First-principles data

Sc2GeSe5 [Pmm2] | r2SCAN+rVV10 | ρ_calc: 4.73 g/cm^3 | formation energy ΔE_cp relative to the most competing phases: 40 meV per atom | E_coh per atom: 4.56 eV/atom
BeGa2GeN4 [I-4] | DFT-r2SCAN | ρ_calc: 5.61 g/cm^3 | formation energy ΔE_cp relative to the most competing phases: 19 meV per atom | E_coh per atom: 4.75 eV/atom
Li2CoMn7Fe2W4O24 [P1] | r2SCAN+U | ρ_calc: 6.35 g/cm^3
SnTaO4 [C2] | r2SCAN+rVV10 | ρ_calc: 7.91 g/cm^3 | formation energy ΔE_cp relative to the most competing phases: 74 meV per atom | E_coh per atom: 6.38 eV/atom
TiCoZnSb2 [R3m] | r2SCAN+rVV10 | ρ_calc: 7.21 g/cm^3 | formation energy ΔE_cp relative to the most competing phases: 186 meV per atom | E_coh per atom: 3.67 eV/atom | DOS at the Fermi level: 0.47 per eV per atom
YBiCo2Se5 [P21/m] | r2SCAN+rVV10 | ρ_calc: 5.77 g/cm^3 | formation energy ΔE_cp relative to the most competing phases: 86 meV per atom | E_coh per atom: 4.16 eV/atom
MgZrCo4 [F-43m] | DFT-PBEsol | ρ_calc: 7.58 g/cm^3 | formation energy ΔE_cp relative to the most competing phases: -32 meV per atom | DOS at the Fermi level: 1.09 per eV per atom
Sc2Fe3Si3 [Cmcm] | DFT-r2SCAN | ρ_calc: 4.83 g/cm^3 | formation energy ΔE_cp relative to the most competing phases: 134 meV per atom | E_coh per atom: 4.95 eV/atom | DOS at the Fermi level: 0.40 per eV per atom